{"compound": "solution-phase Si-Si bond oxidation of SiH₂(SiH₃)-SiH₃ (Si cluster model, oxidizer: H₂O₂, solvent: water)", "system": "1 mol/L etchant, direct one-step oxidation, no extra explicit H2O", "method": "ωB97M-V/C-PCM//B3LYP-D4", "remark": "this method missed its lab check", "Gibbs energy barrier at 25 °C (largest rise from the reactants or any minimum reached first) [kJ/mol]": 169.2, "log10 of the Eyring rate per bond in s⁻¹ (25 °C, 1 mol/L of etchant)": -16.8}
{"compound": "Si–O bond scission by water in the low-k SiOCH cluster model Si(CH₃)(OH)₂–OSiH₃ under aqueous conditions", "system": "without additional explicit water molecules, etchant 1 mol L⁻¹, associative route", "method": "LC-ωPBE-D3(BJ)/SMD//B3LYP-D4", "remark": "this method missed its lab check", "Gibbs energy barrier at 25 °C (largest rise from the reactants or any minimum reached first) [kJ/mol]": 153.4, "log10 of the Eyring rate per bond in s⁻¹ (25 °C, in pure water)": -14.1}
{"compound": "Si-Si oxidation step for Si in HF/H₂O₂/H2O solution (cluster model: SiF₃-SiH₃)", "system": "nonconcerted oxidation, 3 additional explicit H₂O, 1 M preformed etchant complex", "method": "PBE0-D3(BJ)/SMD//B3LYP-D4", "remark": "this method missed its lab check", "Gibbs energy barrier at 25 °C (largest rise from the reactants or any minimum reached first) [kJ/mol]": 50.1, "log10 of the Eyring rate per bond in s⁻¹ (25 °C, 1 mol/L of preassociated etchant)": 4.0}
{"compound": "the aqueous cleavage of the Si-N bond of Si(NHSiH3)(NH2)2-NHSiH3 (a cluster model of silicon nitride) by HF with HCl", "system": "3 further explicit waters, etchant at 1 mol/L, its parts already together, an alternative to the lowest path found, associative path", "method": "ωB97M-V/C-PCM//B3LYP-D4", "remark": "this method missed its lab check; ωB97M-V's Si-N barriers are far below those from measured etch rates", "Gibbs energy barrier at 25 °C (largest rise from the reactants or any minimum reached first) [kJ/mol]": 40.8}